First-principles data

compound  space group  system  functional  result
AlAs  F-43m  tensile loading in the [211] direction, uniaxial stress state  r2SCAN  strain energy at 1% tensile strain 0.9 meV/atom; strain energy at 2.5% tensile strain 5.2 meV/atom; strain energy at 5% tensile strain 20.5 meV/atom; strain energy at 7.5% tensile strain 45.0 meV/atom; strain energy at 10% tensile strain 78.0 meV/atom; strain energy at 12.5% tensile strain 118.1 meV/atom
Hf  P63/mmc  tensile loading in the [2-1-10] direction, uniaxial stress state  r2SCAN  strain energy at 1% tensile strain 1.1 meV/atom; strain energy at 2.5% tensile strain 6.3 meV/atom; strain energy at 5% tensile strain 23.0 meV/atom; strain energy at 6.2% tensile strain 33.9 meV/atom; strain energy at 6.9% tensile strain 40.2 meV/atom; strain energy at 7.5% tensile strain 45.3 meV/atom